First-principles data

| Crystal | System | Method | Remark | Result |
|---|---|---|---|---|
| LaOCl | sheet | DFT-PBE | - | in-plane ⟨Y_2D⟩ 89.21 N/m |
| Sb2Se3 | freestanding sheet | DFT-PBEsol | - | in-plane ⟨Y_2D⟩ 67.76 N/m |
| WMoS4 | freestanding sheet | DFT-PBE | - | in-plane ⟨Y_2D⟩ 130.8 N/m |
| BaBi2Te4 | freestanding sheet | DFT-r2SCAN | - | in-plane ⟨Y_2D⟩ 62.39 N/m |
| MgH2O2 | sheet | DFT-PBE | - | in-plane ⟨Y_2D⟩ 66.54 N/m |
| GeSc2SeTe3 | freestanding sheet | DFT-PBEsol | - | in-plane ⟨Y_2D⟩ 105.1 N/m |
| MnCl2 | freestanding sheet | DFT-PBE | not the ground state | in-plane ⟨Y_2D⟩ 30.67 N/m; largest local spin magnetic moment μ_spin 4.447 Bohr magnetons |
| VS2 | freestanding sheet | DFT-PBEsol | - | in-plane ⟨Y_2D⟩ 97.50 N/m; largest local spin magnetic moment μ_spin 0.532 Bohr magnetons |
| WMoTe4 | freestanding sheet | DFT-r2SCAN | - | in-plane ⟨Y_2D⟩ 86.96 N/m |
| ZrS2 | freestanding sheet | rev-vdW-DF2 | - | in-plane ⟨Y_2D⟩ 78.43 N/m |
| Ga2SeS | freestanding sheet | DFT-PBEsol | - | in-plane ⟨Y_2D⟩ 75.10 N/m |
| SnS2 | sheet | DFT-PBE | - | in-plane ⟨Y_2D⟩ 65.93 N/m |
| TiSe2 | freestanding sheet | SevenNet-l3i5 (machine-learned potential) | - | in-plane ⟨Y_2D⟩ 48.93 N/m |
| InSe | freestanding sheet | DFT-PBE | - | in-plane ⟨Y_2D⟩ 23.76 N/m |
| Sb2Te3 | freestanding sheet | PET-OMAD-S (machine-learned potential) | - | in-plane ⟨Y_2D⟩ 40.30 N/m |
| AlN | freestanding sheet | DFT-PBE | - | in-plane ⟨Y_2D⟩ 114.9 N/m |
| MoSTe | sheet | DFT-PBEsol | - | in-plane ⟨Y_2D⟩ 108.0 N/m |
| PbSe | freestanding sheet | DFT (LDA) | - | in-plane ⟨Y_2D⟩ 57.79 N/m |
| ZrSSe | sheet | DFT-r2SCAN | - | in-plane ⟨Y_2D⟩ 73.29 N/m |
| InGaO2 | sheet | SevenNet-l3i5 (machine-learned potential) | - | in-plane ⟨Y_2D⟩ 59.79 N/m |
| MoSSe | sheet | GFN1-xTB (tight binding) | - | in-plane ⟨Y_2D⟩ 76.26 N/m |
| SrBrI | freestanding sheet | DFT-PBEsol | - | in-plane ⟨Y_2D⟩ 14.90 N/m |
| Mo2S3Se | freestanding sheet | Stillinger-Weber (force field) | - | in-plane ⟨Y_2D⟩ 96.74 N/m |
| WSTe | freestanding sheet | PET-OMat-S (machine-learned potential) | - | in-plane ⟨Y_2D⟩ 103.2 N/m |
| MoSe2 | freestanding sheet | PET-OMAD-S (machine-learned potential) | - | in-plane ⟨Y_2D⟩ 103.0 N/m |
| GeSb2Se4 | freestanding sheet | PET-OMat-S (machine-learned potential) | - | in-plane ⟨Y_2D⟩ 55.64 N/m |
| SnGeS4 | freestanding sheet | PET-MAD-S 1.6 (machine-learned potential) | - | in-plane ⟨Y_2D⟩ 71.06 N/m |
| BN | freestanding sheet | DFT-PBE | - | in-plane ⟨Y_2D⟩ 275.1 N/m |
| PbBi2Se4 | freestanding sheet | DFT-r2SCAN | - | in-plane ⟨Y_2D⟩ 86.03 N/m |
| In2SeS | freestanding sheet | DFT-PBE | - | in-plane ⟨Y_2D⟩ 50.21 N/m |
| PbSnO2 | freestanding sheet | MACE-MPA-0 (machine-learned potential) | - | in-plane ⟨Y_2D⟩ 21.92 N/m |
| InGaSe2 | sheet | DFT-PBEsol | - | in-plane ⟨Y_2D⟩ 59.01 N/m |